Calculations on the reaction O-SiH2(NEt2)* + OH → O-SiH(NEt2)* + H2O (hydrogen abstraction by a radical; following O-H* + SiH2(NEt2)2 → O-SiH2(NEt2)* + HNEt2; the grafted Si is bonded to one O of the surface) on SiO$_{2}$(101) (α-cristobalite, 4.9 single silanols/nm²) (1.63 nm² cell) with HSE06-D3(BJ)//r²SCAN+rVV10 with a CCSD(T) cluster correction (remark: not checked against measurements) yield an energy of the separated products relative to the separated reactants of -1.11 eV, a reaction energy from isolated reactants to adsorbed products (before desorption) of -1.67 eV and a desorption energy E$_{des}$ of the gaseous product of 0.57 eV. Calculations on the dissociation of adsorbed SiH$_{2}$F into adsorbed SiHF and H on Mo(110) with RPBE//rev-vdW-DF2 (remark: not checked against measurements) yield an energy of reaction with all species adsorbed separately of -0.37 eV. With optB88-vdW//rev-vdW-DF2, we obtain for splitting of chemisorbed SiHCl$_{2}$ into adsorbed SiHCl and a chlorine adatom on Si-terminated MoSi$_{2}$(112) with the tetragonal structure (remark: not checked against measurements) an energy of reaction with all species adsorbed separately of -0.30 eV. With optB88-vdW//rev-vdW-DF2, we obtain for the reaction Ti(cyclo[CCHCHCHCHCH])* → Ti* + cyclo[CCHCHCHCHCH]* on Si-terminated TiSi(210) (axes b < c < a) (remark: this method puts whole depositions too far uphill) an energy of reaction with all species adsorbed separately of 1.78 eV.